Simulation summary

[r2SCAN meta-GGA] cubic HfC (space group Fm-3m), anion-plane coherent twin interface on (111) (remark: not checked against measurements): fault energy per unit area = 1859 mJ/m²
[HSE06 hybrid DFT] monoclinic ZrO2 (space group P21/c), Re on Zr's site, net spin 2 μB at charge +1 and 3 μB at charge 0: (0/+1) defect level above the top of the valence band = 2.96 eV, (0/+1) defect level below the bottom of the conduction band = 2.33 eV
[RPBE//rev-vdW-DF2] reaction Zr(N(CH3)2)2* → Zr(CH3NCH2)(N(CH3)2)* + H* on Si-terminated ZrSi2(021) (axes c < a < b) (remark: the barrier may be too low, as DFT didn't follow the whole path): forward activation barrier from the adsorbed reactant = 1.04 eV
[harmonic transition-state theory on RPBE//rev-vdW-DF2] the reaction CH3CH* + O* → CH2CH* + OH* on Ir(211): base-10 logarithm of the per-site forward rate constant in s⁻¹ at 200 °C and unit coverages = -5.5, base-10 logarithm of the per-site forward rate constant in s⁻¹ at 300 °C and unit coverages = -2.3, base-10 logarithm of the per-site forward rate constant in s⁻¹ at 400 °C and unit coverages = -0.1, log10 of the reverse rate coefficient in s⁻¹ per surface site at 300 °C, for unit coverages of the reacting species = -2.8